- a-HfO2 (6.7 OH/nm²), tetrakis(dimethylamido)hafnium adsorbed on a full inhibitor layer of 1-octanethiol (bound by OctSH + OH* → C8H17S* + H2O; 4.2 per nm²), 1.19 nm² surface unit cell, gas-phase pressure of 10 Pa: transition-state theory on r²SCAN+rVV10 (remark: not checked against measurements; one patch of a glass that a learned potential made; with estimated vibrations) log10 of the equilibrium fractional coverage by the intact molecule at 250 °C, ignoring reactions -9.7
- bare TiN(100), Mo(CO)6 adsorbed on a full inhibitor layer of pyridine (bound by pyridine → C5H4N* + ½ H2; 4.5 per nm²), less one molecule per cell,, 1.78 nm² cell: transition-state theory on optB88-vdW//r²SCAN+rVV10 (remark: not checked against measurements; its electronic state is in doubt; with estimated vibrations) Arrhenius desorption activation energy of the intact molecule at 250 °C 0.55 eV, common logarithm of k_des in s⁻¹ for the molecularly adsorbed species leaving intact at 150 °C 9.8, common logarithm of k_des in s⁻¹ for the molecularly adsorbed species leaving intact at 250 °C 11.1, common logarithm of k_des in s⁻¹ for the molecularly adsorbed species leaving intact at 350 °C 11.9
- a-SiO2 (4.1 OH/nm²), reaction O-[C3H9Si]* + TiI4 → O-TiI3* + [C3H9Si]I at a full inhibitor layer of (dimethylamino)trimethylsilane (bound by SiMe3(NMe2) + H* → SiC3H9* + C2H7N; 2.8 per nm²), supercell area of 1.45 nm²: rev-vdW-DF2//r²SCAN+rVV10 (remark: not checked against measurements; one patch of a glass that a learned potential made; the slab has a lower form) energy of the transition state with respect to the separated reactants 2.07 eV, Ea from the adsorbed state 2.49 eV, reaction energy to the adsorbed products, relative to the separated reactants 0.63 eV, ΔEr for non-interacting reactants going to non-interacting products 0.05 eV
- clean copper (111) surface, reaction Hf(MeCp)2Me2 → C14H19Hf* + H* (by C-H scission; Hf(MeCp)2Me2 = dimethylbis(methylcyclopentadienyl)hafnium), supercell area of 1.48 nm²: optB88-vdW//r²SCAN+rVV10 (remark: r2SCAN+rVV10 missed its lab check on barriers) Ea from the adsorbed state 1.51 eV, energy of the transition state with respect to the separated reactants 0.49 eV
- clean tungsten (110) surface, reaction C3H9Si* → CH3* + C2H6Si* at a full inhibitor layer of chlorotrimethylsilane (bound by SiMe3Cl → SiC3H9* + Cl*; 2.0 per nm²), supercell area of 1.48 nm²: transition-state theory on rev-vdW-DF2//r²SCAN+rVV10 (remark: r2SCAN+rVV10 missed its lab check on layers' densities and losses; faster ways of decomposing weren't searched; the product can fall back, so it assumes a further step that takes 1 s; the products may lie far above their lowest places; with estimated vibrations) base-10 logarithm of the per-site net rate in s⁻¹ at 150 °C, assuming no competing reactions -5.3, base-10 logarithm of the per-site net rate in s⁻¹ at 250 °C, assuming no competing reactions -4.3, base-10 logarithm of the per-site net rate in s⁻¹ at 350 °C, assuming no competing reactions -3.7, base-10 logarithm of the per-site net rate in s⁻¹ at 450 °C, assuming no competing reactions -3.2
- clean ruthenium (0001) surface, reaction [C5H14NSi]* + Hf(OiPr)4 → OiPr* + [C5H14NSi]Hf(OiPr)3* (Hf(OiPr)4 = tetraisopropoxohafnium) at a full inhibitor layer of (dimethylamino)trimethylsilane (bound by SiMe3(NMe2) → SiC5H14N* + ½ H2; 1.9 per nm²), 1.57 nm² surface unit cell, gas-phase pressure of 10 Pa: transition-state theory on r²SCAN+rVV10 (remark: not checked against measurements; an unconfirmed saddle; with estimated vibrations) log10 of the rate constant from the adsorbed state in s⁻¹ at 250 °C -7.4